First-principles data

When the gas-phase dissociative electron attachment e⁻ + C6F14 → n-C4F9⁻ + C2F5 (parent molecule: perfluorohexane) is calculated with PBE0-D3(BJ)//ωB97X-D3(BJ) (remark: not checked against measurements), the thermochemical reaction threshold ΔE(0 K) is 1.52 eV.
We ran PBE0-D3(BJ)//ωB97X-D3(BJ) on the gas-phase ion-pair formation e⁻ + SiH3(vinyl) → SiH2(vinyl)⁺ + H⁻ + e⁻ (remark: not checked against measurements) and found that its thermochemical reaction threshold ΔE(0 K) is 10.27 eV.
We ran B2GP-PLYP-D3(BJ)//ωB97X-D3(BJ) on the gas-phase dissociative electron attachment e⁻ + GeH3(OMe) → GeH2(OMe)⁻ + H (remark: not checked against measurements) and found that its thermochemical reaction threshold ΔE(0 K) is 1.71 eV.
When the gas-phase dissociative ionization e⁻ + i-C4H10 → tBu + H⁺ + 2 e⁻ (parent molecule: isobutane) is calculated with ωB97M-V//ωB97X-D3(BJ), the thermochemical reaction threshold ΔE(0 K) is 17.50 eV.
When the gas-phase dissociative electron attachment e⁻ + HfF2 → HfF⁻ + F is calculated with B2GP-PLYP-D3(BJ)//ωB97X-D3(BJ) (remark: not checked against measurements; the spin-orbit correction may lower a closed shell slightly too much), the thermochemical reaction threshold ΔE(0 K) is 6.71 eV.
We ran B2GP-PLYP-D3(BJ)//ωB97X-D3(BJ) on the gas-phase ion-pair formation e⁻ + AsF3 → AsF2⁺ + F⁻ + e⁻ (remark: not checked against measurements) and found that its thermochemical reaction threshold ΔE(0 K) is 10.63 eV.
When F-atom loss on electron ionization of gaseous AsHF (products: AsH⁺ + F + 2 e⁻) is calculated with B2GP-PLYP-D3(BJ)//ωB97X-D3(BJ) (remark: not checked against measurements), the thermochemical reaction threshold ΔE(0 K) is 13.68 eV.
When the gas-phase DEA channel WO(NH2) + e⁻ → WO + NH2⁻ is calculated with ωB97M-V//ωB97X-D3(BJ) (remark: not checked against measurements; a ground state's spin is unsure), the thermochemical reaction threshold ΔE(0 K) is 3.17 eV.
We ran r²SCAN-D4//ωB97X-D3(BJ) on the gas-phase dissociative ionization e⁻ + AlH2F → AlHF⁺ + H + 2 e⁻ (remark: not checked against measurements) and found that its thermochemical reaction threshold ΔE(0 K) is 11.31 eV.
We ran ωB97M-V//ωB97X-D3(BJ) on the gas-phase dissociative ionization e⁻ + NEtMe2 → NMe2⁺ + C2H5 + 2 e⁻ (parent molecule: ethyldimethylamine) (remark: a ground state's spin is unsure; the ion is taken intact, though it has a lower isomer) and found that its thermochemical reaction threshold ΔE(0 K) is 12.07 eV.
We ran B2GP-PLYP-D3(BJ)//ωB97X-D3(BJ) on the gas-phase dissociative electron attachment e⁻ + Ni(C2Me2)(CO)2 → Ni(CO)2⁻ + MeC≡CMe (C2Me2: 2-butyne) (remark: not checked against measurements; the double hybrid and the other functionals disagree; spin-contaminated) and found that its thermochemical reaction threshold ΔE(0 K) is 2.99 eV.
We ran r²SCAN-D4//ωB97X-D3(BJ) on the gas-phase dissociative ionization e⁻ + WF5(NHMe) → WF4(NHMe)⁺ + F + 2 e⁻ (remark: not checked against measurements) and found that its thermochemical reaction threshold ΔE(0 K) is 12.68 eV.